At the DFT (r2SCAN) level, Rh4Sb3Te5 [R3, rhombohedral] shows a Fermi-level DOS projected onto Rh 4d orbitals (per eV per Rh atom) of 0.49, a Fermi-level DOS projected onto Sb 5s orbitals (per eV per Sb atom) of 0.064, a Fermi-level DOS projected onto Sb 5p orbitals (per eV per Sb atom) of 0.19, a Fermi-level DOS projected onto Te 5s orbitals (per eV per Te atom) of 0.057 and a Fermi-level DOS projected onto Te 5p orbitals (per eV per Te atom) of 0.27.
According to DFT (r2SCAN), Y2Ni3RuGe4 [P-4m2] has a Fermi-level DOS projected onto Y 4d orbitals (per eV per Y atom) of 0.47, a Fermi-level DOS projected onto Ni 3d orbitals (per eV per Ni atom) of 0.30, a Fermi-level DOS projected onto Ru 4d orbitals (per eV per Ru atom) of 0.52, a Fermi-level DOS projected onto Ge 4s orbitals (per eV per Ge atom) of 0.031 and a Fermi-level DOS projected onto Ge 4p orbitals (per eV per Ge atom) of 0.19.
According to r2SCAN+rVV10, insizwaite (PtBi2) has a Fermi-level DOS projected onto Pt 5d orbitals (per eV per Pt atom) of 0.12, a Fermi-level DOS projected onto Bi 6s orbitals (per eV per Bi atom) of 0.029 and a Fermi-level DOS projected onto Bi 6p orbitals (per eV per Bi atom) of 0.28.
According to DFT (r2SCAN), intermetallic NiCu5Zn2 [P4/mmm, tetragonal] has a Fermi-level DOS projected onto Ni 3d orbitals (per eV per Ni atom) of 0.80, a Fermi-level DOS projected onto Cu 3d orbitals (per eV per Cu atom) of 0.096 and a Fermi-level DOS projected onto Zn 3d orbitals (per eV per Zn atom) of 0.011.